HSE06 gives a neutral missing La atom (3-fold site) in orthorhombic SnIr2La5 [Fmmm] (supercell of 32 atoms) an average DOS within approximately ±0.4 eV of the Fermi level of 0.746 states/eV per atom.